First-principles data

Within GGA-PBEsol, InGaO3 [R-3] (-1.6% biaxial strain in the (0001) plane) is found to have an ε_⊥ (normal to the (0001) plane) of 1.458 %.
Within DFT-LDA, Nb5MoN6 (niobium molybdenum nitride) [P-6m2, #187] ((0001)-plane biaxial strain: -3%) is found to have an ε_⊥ (normal to the (0001) plane) of 1.948 %.
Within GGA-PBE, Al2PAs [P3m1, #156] ((0001)-plane biaxial strain: +3.6%) is found to have an ε_⊥ (normal to the (0001) plane) of -1.537 %.
Y2InGaO6 (yttrium indium gallium oxide) [P-6m2, #187] ((0001)-plane biaxial strain: -2%) was studied in GGA-PBEsol, where its ε_⊥ (normal to the (0001) plane) equals 2.266 %.
Within GGA-PBEsol, C5Si [P3m1, #156] ((0001)-plane biaxial strain: -1.5%) is found to have an ε_⊥ (normal to the (0001) plane) of 0.310 %.
Pb3C2Ge [P3m1, #156] ((0001)-plane biaxial strain: +0.75%) was studied in GGA-PBE, where its ε_⊥ (normal to the (0001) plane) equals -0.467 %.
Zr2Hf2C3N [R-3m, #166] ((0001)-plane biaxial strain: +0.5%) was studied in r²SCAN, where its ε_⊥ (normal to the (0001) plane) equals -0.237 %.
Within GGA-PBE, TaNb5N6 (tantalum niobium nitride) [P-6m2, #187] ((0001)-plane biaxial strain: -1.2%) is found to have an ε_⊥ (normal to the (0001) plane) of 0.640 %.
Within GGA-PBEsol, HgZnTe2 (mercury zinc telluride) [R3m, #160] ((0001)-plane biaxial strain: +2%) is found to have an ε_⊥ (normal to the (0001) plane) of -1.435 %.
HfVCN [R3m, #160] ((0001)-plane biaxial strain: -1.5%) was studied in GGA-PBEsol, where its ε_⊥ (normal to the (0001) plane) equals 1.000 %.
Within GGA-PBE, Cs3Sb2I9 [P-3m1, #164] ((0001)-plane biaxial strain: +2.4%) is found to have an ε_⊥ (normal to the (0001) plane) of -1.738 %.
WN (tungsten nitride) [P6_3mc, #186] ((0001)-plane biaxial strain: +4.5%) was studied in GGA-PBEsol, where its ε_⊥ (normal to the (0001) plane) equals -3.476 %.
Within r²SCAN, In4O4SeS [P-6m2] (-0.5% biaxial strain in the (0001) plane) is found to have an ε_⊥ (normal to the (0001) plane) of 0.463 %.
In3GaN4 [P3m1] (-0.5% biaxial strain in the (0001) plane) was studied in GGA-PBEsol, where its ε_⊥ (normal to the (0001) plane) equals 0.346 %.
Ta5Cr3Al2C6 (tantalum chromium aluminum carbide) [P3m1, #156] ((0001)-plane biaxial strain: -1.5%) was studied in GGA-PBE, where its ε_⊥ (normal to the (0001) plane) equals 1.331 %.
Lu2Ni12P7 (lutetium nickel phosphide) [P-6, #174] ((0001)-plane biaxial strain: +1.5%) was studied in GGA-PBEsol, where its ε_⊥ (normal to the (0001) plane) equals -1.539 %.